Simulation summary

WCo2Al (P4/mmm), (110) surface, 9.6 Å film by r2SCAN meta-GGA => WF 4.73 eV
RuPdAs (F4̄3m, No. 216), (110) slab, 12.1-Å-thick slab by GAM => WF 4.50 eV
BaTiNiAs₂, slab cut parallel to the (100) plane, approximately 12 Å thick, with Ta on the outermost Ti sites by HISS (remark: doubtful: this k-mesh is coarse for a metal) => WF 3.65 eV
CaZnP (C2/m, No. 12), (110) slab, 11.2-Å-thick slab by HSEsol (remark: doubtful) => WF 3.76 eV
PtAl₄Si (R3̄m, No. 166), (101̄0) slab, 7.3-Å-thick slab by HSE06 hybrid DFT => WF 4.35 eV
MnFe₂Ge, slab cut parallel to the (110) plane, around 8 Å in thickness by DFT (PBEsol) => WF 4.74 eV
NbGe (P2₁3, No. 198), (001) slab, 10.2-Å-thick slab by DFT (PBEsol) => WF 4.14 eV
Sr₃Cu₂Sn₄ (C2/m, No. 12), (110) slab, 8.5-Å-thick slab by BEEF-vdW => WF 3.72 eV
Ni5Zn2As (I4/mmm), (100) surface, 9.0 Å film by r2SCAN meta-GGA => WF 4.66 eV
TiMoAl₄, slab cut parallel to the (001) plane, ~12 Å thick ({001} of the parent tetragonal lattice), outermost Ti replaced by Nb by r2SCAN meta-GGA => WF 4.10 eV
La₄Ag₃Cu (P4/mmm, No. 123), (110) slab, 7.8-Å-thick slab by HSE06 hybrid DFT => WF 2.92 eV
RuIr₃ (R3̄m, No. 166), (101̄0) slab, 7.8-Å-thick slab by DFT (PBEsol) => WF 5.17 eV
GdCuCd (P6̄2m, No. 189), (101̄0) slab, 6.4-Å-thick slab by HSE03 => WF 3.16 eV
Hf5MoN6 (P-62m), (10-10) surface, 13.8 Å film by r2SCAN meta-GGA => WF 3.91 eV
Pd2CuAl3 (P4/mmm), (101) surface, 8.6 Å film by TM => WF 4.45 eV
RhNi₄Al₅ (P4/mmm, No. 123), (110) slab, 8.2-Å-thick slab by HSE06 hybrid DFT => WF 4.80 eV
Au₂In₆Sn (P3̄m1, No. 164), (101̄0) slab, 4.0-Å-thick slab by r2SCAN meta-GGA => WF 3.99 eV
Y3FeAg (P21/m), (010) surface, 7.6 Å film by DFT (PBEsol) => WF 2.98 eV
MoNiB₂ (P2₁/m, No. 11), (010) slab, 7.6-Å-thick slab by HSE06 hybrid DFT => WF 4.94 eV
BaIrNiAs₂ (I4̄m2, No. 119), (100) slab, 8.0-Å-thick slab by rev-vdW-DF2 => WF 3.63 eV
MgNiSn₂ (Cmmm, No. 65), (100) slab, 9.2-Å-thick slab by r2SCAN+rVV10 => WF 4.25 eV
Pd₅Zn₂Al (I4/mmm, No. 139), (100) slab, 6.0-Å-thick slab by DFT (PBEsol) => WF 4.73 eV
TaMoN (Cm, No. 8), (010) slab, 7.3-Å-thick slab by optB88-vdW => WF 4.09 eV
NbAu2 (I4/mmm), (001) surface, 6.0 Å film by HISS => WF 4.31 eV